First-principles data

Q: What does HSE06 give for Y2Pd5Ge2 (space group P4/mmm, tetragonal)?
A: The density of states within about 0.4 eV of the Fermi level is 0.280 states/eV per atom.

Task: estimate the LDA result for NbRhSb (space group F-43m, cubic).
Answer: magnetic moment 0.00 μB per atom

Q: What does r2SCAN give for La4Pt4MgIn (space group P4/m)?
A: The formation energy is -1.13 eV per atom.

Q: What does LDA give for a neutral missing cesium atom (13-fold site) in ordered Cs1.5Na1.5As (space group R-3m, rhombohedral) (32-atom supercell, referenced to the pure elements) (remark: doubtful: it includes the strain energy of another functional's geometry)?
A: The formation energy is 1.39 eV.

Task: estimate the PBEsol+D3(BJ) result for a nanosheet of BiSbSeTe2 (space group R3m, rhombohedral) (1 ML) (remark: doubtful).
Answer: ionization energy 5.77 eV

Q: What does r2SCAN give for Mg3Y3LuCo2 (space group Pm, monoclinic)?
A: The formation energy is -0.10 eV per atom.

Q: What does BEEF-vdW give for Zr6GaSb2 (space group P-62m, hexagonal)?
A: The formation energy is -0.62 eV per atom.

Task: estimate the r2SCAN+rVV10 result for a nanosheet of CaBi2O4 (space group R-3m, rhombohedral) (2-layer-thick film).
Answer: hole mass (harmonic mean over directions) 1.880 m_e